[rev-vdW-DF2] H/ZrSi₂(021) adatom layer (Si-terminated substrate, axes c < a < b), lateral cell area: 0.92 nm² (remark: not checked against measurements; the surface itself rearranges): average formation energy per adsorbate with respect to H₂ gas, 10.9 adsorbates/nm² = -0.22 eV, average formation energy per adsorbate with respect to H₂ gas, 15.3 adsorbates/nm² = -0.16 eV, average formation energy per adsorbate with respect to H₂ gas, 22.9 adsorbates/nm² = -0.06 eV
[RPBE//rev-vdW-DF2] an adlayer of acac on Al-terminated θ-CuAl2(001), 1.46 nm² cell, acac: acetylacetonate (remark: not checked against measurements; the surface itself rearranges; a forced packing, past saturation): average formation energy per adsorbate at a coverage of 4.8 nm⁻², relative to gas-phase CH₄, H₂O and H₂ = 6.71 eV, average formation energy per adsorbate at a coverage of 5.5 nm⁻², relative to gas-phase CH₄, H₂O and H₂ = 7.66 eV